[r2SCAN meta-GGA] Ca2LaGa4 in Immm: mean Bader basin volume V_Bader of Ca = 16.2 Å^3, mean Bader basin volume V_Bader of La = 24.3 Å^3, mean Bader basin volume V_Bader of Ga = 30.2 Å^3
[r2SCAN+rVV10] SeF4 in P212121: mean Bader basin volume V_Bader of Se = 12.2 Å^3, mean Bader basin volume V_Bader of F = 15.0 Å^3
[r2SCAN meta-GGA] ScTiSi2 in Amm2: L* = 74, a* value = -2, b* value = 2, colour coordinate C* (CIELAB) = 3
[r2SCAN meta-GGA] Bi2P4O13 in C2/c: energy spacing of the two uppermost valence bands = 0.00 eV
[r2SCAN+rVV10] K5InBr6 in C2/m: me* (DOS) = 0.96 m0, effective density of states in the conduction band at 300 K = 2.4e+19 per cm³, E_CB2 − E_CB1 = 0.45 eV, mh = 5.7 m0, density of states effective mass of holes = 7.5 m0, NV (300 K) = 5.2e+20 per cm³
[r2SCAN meta-GGA] La2YIn in P4/mmm: abs. cross section per particle volume (small sphere in water, 400–700 nm) = 19 μm²/μm³, abs. cross section per particle volume (small sphere in water, 700–1350 nm) = 3.9 μm²/μm³
[r2SCAN meta-GGA] PdPtAu2 in R3m: bare intraband plasma frequency ħω_p = 6.28 eV, smallest principal Drude plasma energy ħω_p = 5.52 eV, lowest plasmon energy = 22.68 eV, plasmonic figure of merit −ε′/ε″ at 633 nm = 0.49, solar absorptivity of the opaque material = 31 %, T_vis of a 10 nm film = 23 %
[r2SCAN+U] NaCu2UCl8 in P-1: m*h (9° off [1−11]) = 11 m0, m*h (18° off [111]) = 22 m0
[r2SCAN meta-GGA] Ba2ZnPaO6 in Fm-3m: computed band gap including spin-orbit coupling = 0.00 eV
[r2SCAN meta-GGA] CeRuB2 in Pnma: real part of the relative permittivity at 633 nm = 7.8, ε2 at 633 nm = 22
[HSE06 hybrid DFT] GeIrTe in P21/c: computed electronic band gap = 1.32 eV
[r2SCAN meta-GGA] Ba2Ag3In5 in P-4m2: compression modulus = 46 GPa